| Compound | Symmetry | Functional | Highest magnetic moment on any atom [μB] | net magnetization [T] | Energy advantage of parallel spin alignment over the best alternative arrangement [meV per magnetic atom] |
|---|---|---|---|---|---|
| KPdF4 | C2/c | r2SCAN+rVV10 | 0.54 | 0.00 | -32 |